Task: estimate the QSGW result for CsNbSBr4 (C2).
Answer: lowest direct quasiparticle bandgap at the QSGW level 4.54 eV

When PdS (P42/m) is measured, the band gap is 1.6 eV (approximate, n-type).
Task: estimate the QSGW result for tetragonal PdS (P4_2/mmc, #131).
Answer: lowest direct quasiparticle bandgap at the QSGW level 1.01 eV